Simulation summary

Formula & Symmetry & Method & Result \\
\hline
Ti4CoGe3 & I4/mcm, #140 & PBEsol & elastic constant C33 297.9 GPa; elastic constant C44 26.90 GPa; Poisson's ratio (Hill average) 0.330; longitudinal speed of sound in a polycrystal 5.942 km/s; transverse speed of sound in a polycrystal 2.994 km/s; elastic Debye temperature 409.5 K \\
Ta4Cr3 & Cmmm & PBEsol & density of states within about 0.4 eV of the Fermi level 0.848 states/eV per atom \\